Calculated properties

SevenNet-0 (machine-learned potential) run on TiRuSi (space group Pnma), Al substituting for Si, 1 in 8 (remark: doubtful: it relaxed to a cell whose proportions differ from the given one's by over 8%) finished: energy of substitution = 0.9 eV
DFT-r2SCAN run on C15 TiCo2 (space group Fd-3m), Mo substituting for Co, 1 in 16 finished: energy of substitution = 0.4 eV
DFT-PBEsol run on permingeatite (Cu₃SbSe₄), Nb_Sb, sublattice concentration 1/4 finished: energy of substitution = -1.0 eV
PET-OMat-S (machine-learned potential) run on B2 MnPd (space group Pm-3m), Cu substituting for Mn, 1 in 16 finished: energy of substitution = -0.1 eV
r2SCAN+rVV10 run on MgCu₂Zn₁₀ (space group P1̄), Au_Cu (site 2 of 2), sublattice concentration 1/4 finished: energy of substitution = -0.1 eV
r2SCAN+rVV10+SOC run on Ta3Ti2VC6 (space group P-1), Nb substituting for Ta (site 2 of 2), 1 in 6 (remark: doubtful: it includes the strain energy of another functional's geometry) finished: energy of substitution = 0.2 eV
TM run on α-TiAu, Rh_Au, sublattice concentration 1/16 (remark: doubtful: it includes the strain energy of another functional's geometry) finished: energy of substitution = -0.1 eV
WC run on NiAg₂Al₅ (space group R3m), Zn_Ag (next to 6 Ag and 6 Al), sublattice concentration 1/8 (remark: doubtful: it includes the strain energy of another functional's geometry) finished: energy of substitution = 0.1 eV
DFT-PBEsol run on Mn₄RuCo₃ (space group Pmmm), Ir_Ru, sublattice concentration 1/4 finished: energy of substitution = -0.5 eV
SevenNet-0 (machine-learned potential) run on YB₆ (space group Pm3̄m), Re_Y, sublattice concentration 1/8 finished: energy of substitution = 3.5 eV
r2SCAN+rVV10 run on Mg₆Pd₂Cu (space group P3̄m1), Au_Cu, sublattice concentration 1/4 finished: energy of substitution = -1.1 eV
DFT-r2SCAN run on Hf₃V₂Se₉Te (space group P3m1), Bi_V (next to 6 Se), sublattice concentration 1/6 (remark: doubtful: it includes the strain energy of another functional's geometry) finished: energy of substitution = 1.5 eV
DFT-r2SCAN run on Nb₃V₈Al (space group P3m1), W_V (site 2 of 4), sublattice concentration 1/24 finished: energy of substitution = 0.1 eV
DFT-HSE06 run on AuAgS₄ (space group P2/c), Se_S (site 1 of 2), sublattice concentration 1/16 (remark: doubtful: it includes the strain energy of another functional's geometry) finished: energy of substitution = -0.1 eV
r2SCAN+rVV10 run on SiSb4Te7 (space group P-3m1), In substituting for Si, 1 in 4 finished: energy of substitution = -1.1 eV
DFT (LDA) run on TiRhCuSn (space group F-43m), Zr substituting for Ti, 1 in 8 (remark: doubtful: it includes the strain energy of another functional's geometry) finished: energy of substitution = -0.3 eV